Formula, Space group, Case, Theory, Refractive index at 589 nm (for photon energies below the direct gap), Birefringence at 589 nm (if below the direct band gap)
Ba1 N2 Si1, Cmce, "gap: HSE06, wavelength: 589, thickness: 500", "r2SCAN with independent particles and HSE06's gap, at 589 nm", 2.22, 0.028
O3-type sodium chromite, -, "gap: own, wavelength: 589, thickness: 500", "r2SCAN+U with independent particles and r2SCAN+U's gap, at 589 nm", 2.14, 0.222
Ba1 Cs2 O7 P2, P2_1/c, "gap: G0W0, wavelength: 589, thickness: 500", "r2SCAN+rVV10 with independent particles and G0W0's gap, at 589 nm", 1.59, 0.023
pyrophanite (manganese(II) titanate), R-3, "gap: HSE06, wavelength: 589, thickness: 500", "r2SCAN+U with independent particles and HSE06's gap, at 589 nm", 2.35, 0.125
Ba1 O3 Sr2, P-3m1, "gap: HSE06, wavelength: 589, thickness: 500", "r2SCAN with independent particles and HSE06's gap, at 589 nm", 1.90, 0.002